DFT results

According to AM05, the (010) surface of PtNiSi2 in Pmc21 (17.3 Å film) has a work function of 4.50 eV. According to DFT (PBEsol), a (110) film of RuIr (about 8 Å thick ({100} on the underlying cubic axes), with Ni for the outermost Ir) has a work function of 4.95 eV. According to DFT (PBE), the (110) surface of NbP in I41md (7.1 Å film) has a work function of 3.95 eV. According to DFT (r2SCAN), the (10-10) surface of Sc2Al in P63/mmc (8.4 Å film) has a work function of 3.71 eV.